Ir(001) in contact with ZrO2-terminated BaZrO$_3$(001) / r2SCAN+rVV10 / separation between the metal and substrate slabs 2.15 Å
P4$_2$/nmc Nb$_4$O$_5$(201) with an I4$_1$md NbAs(101) overlayer / r2SCAN+rVV10 / work per unit area to separate the interface into two free surfaces 2.32 J/m^2 / shortest interfacial contact distance 2.10 Å / Φ(NbAs) − Φ(Nb$_4$O$_5$) 0.391 eV
Pm-3m SrTiO3(100) on Fd-3m Si(100), fit 4 / r2SCAN+rVV10 with HSE06 band edges / valence band lineup (SrTiO$_3$ measured from Si) -3.03 eV / conduction band lineup (SrTiO$_3$ measured from Si) -0.806 eV; vs experimental value: the interface of Si with SrTiO3: valence band offset = 2 eV (Si's edge is the higher, film, epitaxial SrTiO3 on n-type Si(001), XPS), conduction band offset = 0 eV (in size, photoemission)
F$\bar{4}$3m AlSb(110) with a P$\bar{3}$m1 CaCd$_2$Sb$_2$(10$\bar{1}$1) overlayer / r2SCAN+rVV10 / work per unit area to separate the interface into two free surfaces 0.425 J/m^2 / shortest interfacial contact distance 2.58 Å / interface dipole potential -0.852 eV
SnS2 on HfNBr / r2SCAN+rVV10 with HSE06 band edges / conduction band lineup (SnS$_2$ measured from HfNBr) -0.909 eV
P4/nmm LaCuOS(001) with a Fm$\bar{3}$m SrS(100) overlayer / r2SCAN+rVV10 / work per unit area to separate the interface into two free surfaces 1.04 J/m^2 / shortest interfacial contact distance 2.25 Å / interface dipole potential -1.08 eV
P4/nmm NdSF(001) on Pm-3m BaSnO3(100) / r2SCAN+rVV10 with HSE06 band edges (remark: 4f levels left out) / valence band lineup (NdSF measured from BaSnO$_3$) 0.622 eV / conduction band lineup (NdSF measured from BaSnO$_3$) 0.0914 eV
R$\bar{3}$m Bi$_2$Te$_2$Se(0001) with a P6/mmm YB$_2$(10$\bar{1}$0) overlayer / r2SCAN+rVV10 (remark: this method failed a lab check: work of separation) / work per unit area to separate the interface into two free surfaces 1.55 J/m^2
NiSi$_2$/BAs(110) interface / r2SCAN with HSE06 band edges (remark: this method failed a lab check: a barrier's change between two contacts on one III–V crystal; this method failed a lab check: a barrier's change between two nitrides or other such compounds on Si or Ge) / Schottky barrier height for electrons 1.15 eV / Schottky barrier height for holes 0.610 eV
Gd$_3$Si$_5$/Ga$_2$AsSb(001) interface / r2SCAN with HSE06 band edges (remark: this method failed a lab check: a barrier's change between two contacts on one III–V crystal; this method failed a lab check: a barrier's change between two nitrides or other such compounds on Si or Ge; 4f levels left out) / Schottky barrier height for electrons -0.209 eV / Schottky barrier height for holes 0.621 eV
Na on CdTe(001) / r2SCAN with HSE06 band edges (remark: this method failed a lab check: a barrier's change between two contacts on one III–V crystal; this method failed a lab check: a barrier's change between two nitrides or other such compounds on Si or Ge) / Schottky barrier height for electrons -0.470 eV / Schottky barrier height for holes 1.71 eV
R3m BaTiO$_3$(11$\bar{2}$0)/Fm$\bar{3}$m CaF$_2$(110) / r2SCAN+rVV10 with HSE06 band edges / valence band lineup (BaTiO$_3$ measured from CaF$_2$) 2.94 eV / conduction band lineup (BaTiO$_3$ measured from CaF$_2$) -2.89 eV
P-4m2 Ga2AsP(100) [zincblende (110)] on Fm-3m CaS(100) / r2SCAN+rVV10 with HSE06 band edges / valence band lineup (Ga$_2$AsP measured from CaS) 1.10 eV / conduction band lineup (Ga$_2$AsP measured from CaS) -0.539 eV
Cmc2$_1$ Si$_2$N$_2$O(100) with a Pnma PtGe(011) overlayer / r2SCAN+rVV10 / shortest interfacial contact distance 1.79 Å
MoTe$_2$/HfS$_2$ heterobilayer / r2SCAN+rVV10 / adhesion energy 15.7 meV/Å^2 / separation between the two sheets 3.59 Å / interface dipole energy -0.157 eV
Fm$\bar{3}$m Al(110)/I$\bar{4}$2d ZnSiAs$_2$(110) interface / r2SCAN+rVV10 with HSE06 band edges (remark: this method failed a lab check: a barrier's change between two metals on one substrate) / Schottky barrier height for electrons 1.06 eV / Schottky barrier height for holes 0.635 eV
Fm$\bar{3}$m Pt(110)/P6$_3$/m Si$_3$N$_4$(10$\bar{1}$0) interface, fit 2 / r2SCAN+rVV10 with HSE06 band edges (remark: this method failed a lab check: a barrier's change between two metals on one substrate) / Schottky barrier height for electrons 4.40 eV / Schottky barrier height for holes 1.39 eV
Pmc2$_1$ AlInN$_2$(010) [wurtzite (10-10)] with a R$\bar{3}$m KLaO$_2$(0001) overlayer / r2SCAN+rVV10 / work per unit area to separate the interface into two free surfaces 0.316 J/m^2 / shortest interfacial contact distance 3.06 Å / interface dipole potential -1.89 eV
I4/mmm Sr$_2$ZnN$_2$(001) with a F$\bar{4}$3m ScPtSb(100) overlayer, fit 2 / r2SCAN+rVV10 / work per unit area to separate the interface into two free surfaces 1.07 J/m^2 / shortest interfacial contact distance 2.09 Å / interface dipole potential 2.27 eV
CoSi/Si(100) interface / r2SCAN with HSE06 band edges (remark: this method failed a lab check: a barrier's change on adding atoms) / Schottky barrier height for electrons 0.677 eV / Schottky barrier height for holes 0.442 eV; vs experimental value: CoSi on Si: Schottky barrier for electrons = 0.68 eV (n-type, approximate value), Schottky barrier for holes = 0.38 eV (p-type)
TbAl2Ge2 (space group P-3m1), (10-11) surface / r²SCAN / electron work function 3.48 eV
R$\bar{3}$m RbNdS$_2$(10$\bar{1}$4) with a P4/nmm PrOI(001) overlayer / r2SCAN+rVV10 / work per unit area to separate the interface into two free surfaces 0.220 J/m^2 / shortest interfacial contact distance 3.74 Å / interface dipole potential 0.0428 eV
LaOBr/WSeTe heterobilayer / r2SCAN+rVV10 / adhesion energy 12.9 meV/Å^2 / separation between the two sheets 3.74 Å / interface dipole energy -0.0628 eV
Pnnm PtGe$_2$(101)/F$\bar{4}$3m AlSb(110) interface / r2SCAN+rVV10 with HSE06 band edges (remark: this method failed a lab check: a barrier's change between two metals on one substrate) / Schottky barrier height for electrons 1.31 eV / Schottky barrier height for holes 0.244 eV
R3m GeTe(11$\bar{2}$0) with a P4/nmm BaHCl(001) overlayer / r2SCAN+rVV10 / work per unit area to separate the interface into two free surfaces 0.321 J/m^2 / shortest interfacial contact distance 3.29 Å / interface dipole potential 0.186 eV
Fm$\bar{3}$m Au(100)/Fm$\bar{3}$m CaTe(100) interface, fit 2 / r2SCAN+rVV10 with HSE06 band edges (remark: this method failed a lab check: a barrier's change between two metals on one substrate) / Schottky barrier height for electrons 1.04 eV / Schottky barrier height for holes 0.981 eV
V solute in Al at 400 K / r²SCAN / volume change per dissolved impurity atom -3.06 Å³
Fm$\bar{3}$m Al(111) with a P6$_3$/mmc Re(0001) overlayer / r2SCAN+rVV10 / work per unit area to separate the interface into two free surfaces 5.01 J/m^2 / shortest interfacial contact distance 2.69 Å / Φ(Re) − Φ(Al) 0.837 eV
R$\bar{3}$m KLaTe$_2$(0001) with a R$\bar{3}$m BaGeF$_6$(11$\bar{2}$0) overlayer / r2SCAN+rVV10 / work per unit area to separate the interface into two free surfaces 0.178 J/m^2 / shortest interfacial contact distance 2.62 Å / interface dipole potential 0.181 eV
I$\bar{4}$2m Ag$_2$ZnSnS$_4$(001) with a Fm$\bar{3}$m MgS(100) overlayer / r2SCAN+rVV10 / work per unit area to separate the interface into two free surfaces 0.450 J/m^2 / shortest interfacial contact distance 2.58 Å / interface dipole potential -0.781 eV
F$\bar{4}$3m NiMnSb(110)/Fm$\bar{3}$m RbH(100) interface, fit 3 / r2SCAN+rVV10 with HSE06 band edges (remark: this method failed a lab check: a barrier's change between two metals on one substrate) / Schottky barrier height for electrons 1.11 eV / Schottky barrier height for holes 2.79 eV
P4/mmm CoPt(100) on Pnma GdGaO3(100) / r2SCAN+rVV10 with HSE06 band edges (remark: this method failed a lab check: a barrier's change between two metals on one substrate; 4f levels left out) / Schottky barrier height for electrons 2.38 eV / Schottky barrier height for holes 3.44 eV